## Au8Ag3In2 (space group Cmmm), (110) surface, 21.0 Å film
AM05 results
N(E) within ~0.2 eV of EF: 0.288 states/eV per atom

## orthorhombic Mo₂WNb(010) (space group Immm), t_film = 9.0 Å
r2SCAN results
N(E) within ~0.2 eV of EF: 0.674 states/eV per atom

## In₅Nb₂, (100)-cut slab, around 10 Å in thickness
r2SCAN results
N(E) within ~0.2 eV of EF: 0.793 states/eV per atom

## BiMgCa, (100)-cut slab, ~9 Å thick, indexed on the ordered crystal's axes, outermost Ca replaced by Sr
r2SCAN results
N(E) within ~0.2 eV of EF: 0.372 states/eV per atom

## tetragonal IrRuO₄(110) (space group I4₁md), t_film = 8.9 Å
HSE06 results
N(E) within ~0.2 eV of EF: 0.440 states/eV per atom

## LaPtPdGa2 (space group P4/nmm)
r2SCAN+SOC results
N(E) within ~0.2 eV of EF: 0.629 states/eV per atom

## monoclinic Pt₂IrLa₃(100) (space group C2/m), t_film = 13.7 Å
r2SCAN results
N(E) within ~0.2 eV of EF: 0.644 states/eV per atom

## cubic Zn₂CuRu(110) (space group Fm3̄m), t_film = 8.3 Å
r2SCAN results
remark: doubtful: the average over energy may be far from the value at the Fermi level itself, and can even change the other way
N(E) within ~0.2 eV of EF: 0.474 states/eV per atom

## tetragonal Ni₂PtFe(100) (space group I4/mmm), t_film = 7.3 Å
BEEF-vdW results
N(E) within ~0.2 eV of EF: 1.051 states/eV per atom
spin polarization near the Fermi level: -67.31 %
maximum atom-resolved spin moment: 3.083 μB

## BaTiH4 (space group R-3m), (11-20) surface, 5.2 Å film
r2SCAN results
N(E) within ~0.2 eV of EF: 0.432 states/eV per atom

## hexagonal V₂HfB₆(101̄0) (space group P6/mmm), t_film = 9.1 Å
PBEsol results
N(E) within ~0.2 eV of EF: 0.270 states/eV per atom

## rhombohedral AuSb (space group R3̄m)
PBEsol results
N(E) within ~0.2 eV of EF: 0.462 states/eV per atom
⟨vF⟩: 9.548 10⁵ m/s

## tetragonal CuPd₂V(110) (space group P4/mmm), t_film = 9.6 Å
LDA results
N(E) within ~0.2 eV of EF: 0.831 states/eV per atom

## ZrCo2Ni4, (101) film, about 11 Å thick (on the ordered crystal's own axes)
r2SCAN results
N(E) within ~0.2 eV of EF: 0.881 states/eV per atom
spin polarization near the Fermi level: -51.32 %
maximum atom-resolved spin moment: 1.993 μB

## tetragonal Fe₄TaHf₃(110) (space group P4/mmm), t_film = 6.5 Å
r2SCAN results
N(E) within ~0.2 eV of EF: 0.845 states/eV per atom
maximum atom-resolved spin moment: 2.313 μB

## tetragonal NiCuLaGe₂(100) (space group I4̄m2), t_film = 8.3 Å
PBEsol results
remark: doubtful
N(E) within ~0.2 eV of EF: 0.713 states/eV per atom